Calculated properties

F2 In1 Li1 (space group No. 123) by SevenNet-0 (machine-learned potential) -> GH 3.79 GPa, E_VRH 10.93 GPa, stiffness matrix element C11 36.67 GPa, stiffness matrix element C12 34.38 GPa, stiffness matrix element C13 23.01 GPa, stiffness matrix element C33 52.79 GPa
CuSi2 (space group I4/mcm) by PET-OMat-S (machine-learned potential) -> GH 18.10 GPa, E_VRH 51.36 GPa, stiffness matrix element C11 166.0 GPa, stiffness matrix element C12 67.94 GPa, stiffness matrix element C13 78.43 GPa, stiffness matrix element C33 164.9 GPa